First-principles data

DFT (PBE) run on hexagonal close-packed Os, at 6 GPa finished: product of resistivity and electron mean free path in the ab plane = 6.413 10⁻¹⁶ Ω m², ρ × λ parallel to the c axis = 4.345 10⁻¹⁶ Ω m²
DFT (PBEsol) run on hcp Lu finished: product of resistivity and electron mean free path in the ab plane = 13.59 10⁻¹⁶ Ω m², ρ × λ parallel to the c axis = 5.877 10⁻¹⁶ Ω m²
DFT (PBE) run on nickeline (NiAs) (P63/mmc, hexagonal) finished: product of resistivity and electron mean free path in the ab plane = 8.367 10⁻¹⁶ Ω m², ρ × λ parallel to the c axis = 7.787 10⁻¹⁶ Ω m²
DFT (PBEsol) run on tetragonal TiMo2 (I4/mmm, tetragonal) finished: product of resistivity and electron mean free path in the ab plane = 5.992 10⁻¹⁶ Ω m², ρ × λ parallel to the c axis = 14.22 10⁻¹⁶ Ω m²